Simulation summary

At the PBEsol level, the (11-20) facet of lanthanum yttrium oxide (LaYO3) (space group P3m1) (7.6 Å thick film) shows an ionization potential of 4.23 eV.
According to LDA, the (11-20) facet of indium gallium nitride (InGaN2) (space group P3m1) (5.0 Å thick film) has an ionization potential of 5.56 eV.
According to HSE06, a 2D sheet of 4H-S2Sn (3 layers thick) has an ionization potential of 7.33 eV. When S2Sn (P-3m1) is measured, the ionisation energy is 6.44 eV (single crystal, 300 K, slight surface contamination, possible band bending, XPS).
According to HSE06@PBE, the (010) facet of gallium aluminum arsenide (GaAlAs2) (space group Cm) (4.0 Å thick film) has an ionization potential of 5.82 eV.
According to optB88-vdW, the (100) facet of scandium indium nitride (Sc5InN6) (space group C2/m) (14.3 Å thick film) has an ionization potential of 3.75 eV.
According to LDA, the (010) facet of magnesium zinc oxide (MgZnO2) (space group Cm) (6.5 Å thick film) has an ionization potential of 5.81 eV.
According to PBE, the (11-20) facet of CuInSSe (space group R3m) (6.0 Å thick film) has an ionization potential of 4.86 eV.
At the PBEsol level, the (10-10) facet of aluminum sulfide (Al2S3) (space group R-3c) (3.5 Å thick film) shows an ionization potential of 6.31 eV.
According to RPBE, the (001) surface of GeSiO4 (space group P2/c) (9.3 Å film) has an ionization potential of 7.32 eV.
At the HSEsol level, a sheet of GeBiInTe4 (space group R3m) (1 layer) (remark: doubtful) shows an ionization potential of 5.45 eV.
At the SCAN level, a 2D sheet of 3R-MoSSe (1-layer-thick film) (remark: doubtful) shows an ionization potential of 5.45 eV.
According to r2SCAN, the (10-10) surface of wurtzite InSb (space group P63mc) (15.9 Å film) has an ionization potential of 4.70 eV. When InSb (F-43m) is measured, the ionisation energy is 4.77 eV (photothreshold).
At the PBE level, the (11-20) surface of Bi2Te3-type In2Te3 (space group R-3m) (8.6 Å film) shows an ionization potential of 4.91 eV.
According to PBE0@PBE, a (110) surface slab of potassium chloride (KCl) (with a thickness of about 11 Å) has an ionization potential of 7.22 eV.
At the rev-vdW-DF2 level, a 2D sheet of SSeSn (space group C2/m) (1-layer-thick film) shows an ionization potential of 6.29 eV.
According to optB88-vdW, a sheet of α-MoO3 (space group Pnma) (1 layer) has an ionization potential of 8.74 eV. As measured, MoO3 (Pnma) has an ionisation energy of 9.5 eV.
According to PBEsol, the (001) surface of HfZrO4 (space group P-421m) (19.3 Å film) has an ionization potential of 5.64 eV.
According to HSE06@PBE, the (11-20) facet of magnesium oxide (MgO2) (space group R-3m) (6.3 Å thick film) has an ionization potential of 6.16 eV.
At the optB88-vdW level, the (11-20) facet of Al3As2P (space group P3m1) (6.0 Å thick film) shows an ionization potential of 5.62 eV.
According to PBEsol, a (100) surface slab of aluminum oxide (Al2O3) (about 12 Å thick, with gallium in place of the outermost aluminum) has an ionization potential of 7.20 eV.
According to r2SCAN, the (001) surface of rutile HfO2 (space group P42/mnm) (8.0 Å film) has an ionization potential of 5.45 eV.
According to r2SCAN+D3(BJ), a 2D sheet of gallium sulfide (GaS) (space group R-3m) (1-layer-thick film) has an ionization potential of 6.48 eV. In experiments on GaS (P63/mmc), the ionisation energy is 6.5 eV.
At the r2SCAN level, a 2D sheet of Pt2SSe3 (space group Pm) (1-layer-thick film) (remark: doubtful) shows an ionization potential of 5.94 eV.
At the r2SCAN level, the (10-11) facet of calcium zinc antimonide (CaZn2Sb2) (space group P-3m1) (6.9 Å thick film) shows an ionization potential of 4.45 eV.